Calculated properties

Formula; Symmetry; System; Functional; Result
w-boron nitride; -; (0001) biaxial strain, ε = +2.4%; revPBE+D3; "energy difference ΔE with respect to the unstrained lattice 22.34 meV per atom; average of the two in-plane principal stresses (tension taken as positive) 24.03 GPa"
Ta6C2N; P312; +1.5% biaxial strain in the (0001) plane, other dimensions held; MACE-MPA-0 (machine-learned potential); "energy difference ΔE with respect to the unstrained lattice 11.96 meV per atom; average of the two in-plane principal stresses (tension taken as positive) 8.924 GPa"
10H-zinc monosulfide; -; uniaxially strained by -3% along [1-100]; PET-MAD-S 1.6 (machine-learned potential); "energy difference ΔE with respect to the unstrained lattice 5.193 meV per atom; longitudinal stress in uniaxial tension (+) or compression (−) -2.776 GPa"
InGa2Sb3; Imm2; (001) biaxial strain, ε = +1%; PET-MAD-S 1.6 (machine-learned potential); "energy difference ΔE with respect to the unstrained lattice 1.314 meV per atom; average of the two in-plane principal stresses (tension taken as positive) 0.673 GPa"
ordered Ge1.5Si1.5N4; P-6; -3% (0001) biaxial strain, out-of-plane dimension fixed; PET-OMat-S (machine-learned potential); "energy difference ΔE with respect to the unstrained lattice 32.72 meV per atom; average of the two in-plane principal stresses (tension taken as positive) -15.56 GPa"
Al3GaSb2As2; Cmm2; +3.6% biaxial strain in the (001) plane; PBEsol; "energy difference ΔE with respect to the unstrained lattice 17.85 meV per atom; average of the two in-plane principal stresses (tension taken as positive) 2.967 GPa"
Na2CaSnO4; C2/m; (010) biaxial strain, ε = -1.6%; PBEsol; "energy difference ΔE with respect to the unstrained lattice 3.923 meV per atom; average of the two in-plane principal stresses (tension taken as positive) -2.931 GPa"
ordered Ga0.2Al0.8As; R3m; uniaxially strained by +2.4% along [0001]; PET-OMat-S (machine-learned potential); "energy difference ΔE with respect to the unstrained lattice 5.212 meV per atom; longitudinal stress in uniaxial tension (+) or compression (−) 2.918 GPa"